Simulation summary

LAK on r²SCAN geometries run on amorphous InGaZnO4 (cooled at 270 K/ps), O atom (bonded to 2 In and 2 Zn; 2.40 Å from the defect) at interstitial H (charge -1; as H on metal; nearest metals Ga at 1.8 Å, Zn at 1.8 Å, Zn at 2.0 Å, Ga at 2.7 Å and In at 3.5 Å) (remark: such values missed their lab check; a learned potential made the glass; usually not the lowest form at this charge) finished: C_Q(¹⁷O) = 1.64 MHz